DFT results

(001) B1 yttrium nitride surface, slab thickness = 7.3 Å by RPBE -> valence band maximum below the vacuum level 2.96 eV